DFT results

[r2SCAN+rVV10] pristine freestanding hexagonal SiO2 bilayer with one O2 molecule on it, permeation TS: average in-plane displacement of the opening's nearest atoms away from the guest = 0.03 Å, maximum displacement of the membrane atoms = 0.07 Å, substrate deformation energy = 0.04 eV, total spin magnetic moment = 2 μ_B
[r2SCAN+rVV10] one HF molecule on free-standing monolayer h-BN with a triangular nine-atom hole (six B and three N) whose 9 rim atoms each carry one H, in its well within the opening: average in-plane displacement of the opening's nearest atoms away from the guest = -0.03 Å, maximum displacement of the membrane atoms = 0.40 Å, total spin magnetic moment = 0.00 μ_B
[r2SCAN+rVV10] one HF molecule on free-standing graphene with a divacancy whose 4 rim atoms are replaced by O, permeation TS: average in-plane displacement of the opening's nearest atoms away from the guest = 0.13 Å, maximum displacement of the membrane atoms = 0.81 Å, substrate deformation energy = 1.59 eV, total spin magnetic moment = 0.00 μ_B